First-principles data

Calculations on CaAl2S4 [Cccm] with r²SCAN yield a hole mass (along b) of 0.53 m_e, a hole mass (along c) of 1.2 m_e and a hole mass (along a) of 1.6 m_e.

Calculations on TlPrIn2I6 [R3] with r2SCAN+rVV10 yield a hole mass (in the ab plane) of 0.96 m_e and a hole mass (along c) of 3.1 m_e.

Calculations on Na2SrOsCl8 [P2/m] with r2SCAN+rVV10 yield a hole mass (at 9° from [101]) of 21 m_e and a hole mass (at 9° from [10−1]) of 48 m_e.

With r²SCAN, we obtain for CsBiGeO4 [P21/m] a hole mass (along b) of 3.6 m_e, a hole mass (along a) of 4.1 m_e and a hole mass (normal to the ab plane) of 41 m_e.

Calculations on C11H9BrN2O2 [P-1] with r2SCAN+rVV10 yield a hole mass (at 25° from [101]) of 3.0 m_e, a hole mass (at 28° from [11−1]) of 7.9 m_e and a hole mass (at 16° from b) of 17 m_e.

With r2SCAN+rVV10, we obtain for CdF4 [C2/m] a hole mass (along b) of 2.3 m_e and a hole mass (at 11° from a) of 6.4 m_e.

Calculations on Sr4GeI4 [C2/m] with r2SCAN+rVV10 yield a hole mass (along b) of 0.33 m_e, a hole mass (at 8° from a) of 16 m_e and a hole mass (at 8° from the normal to the ab plane) of 28 m_e.

With r2SCAN+U, we obtain for Ca4MnO5 [I4/m] a hole mass (in the ab plane) of 35 m_e.

Calculations on Cd4MnSe5 [I-4] with r2SCAN+rVV10 yield a hole mass (in the ab plane) of 1.5 m_e and a hole mass (along c) of 1.0 m_e.

With r²SCAN, we obtain for Sr2ZnMnO2S2 [P3m1] a hole mass (in the ab plane) of 5.1 m_e.

With r²SCAN, we obtain for La2O2Se [P-3m1] a hole mass (in the ab plane) of 0.88 m_e and a hole mass (along c) of 3.5 m_e.

Calculations on Co2O(AsO4) [Pnnm] with r2SCAN+U yield a hole mass (along b) of 0.42 m_e, a hole mass (along c) of 6.4 m_e and a hole mass (along a) of 44 m_e.